Calculated properties

Al6Sb2PAs3 (P31m) by PBEsol → hole mass (harmonic mean over directions) 0.280 m_e, shear modulus (Hill average) 34.76 GPa, Young's modulus (Hill average) 88.90 GPa, highest zone-centre vibration of the computed cell 421.1 cm⁻¹, energy of mixing from Al2PAs and Al2SbAs in the P3m1 structure -6.381 meV/atom, Poisson's ratio (Hill average) 0.279
tetragonal CsPbIBr₂ (P4/mmm) by r2SCAN → hole mass (harmonic mean over directions) 0.170 m_e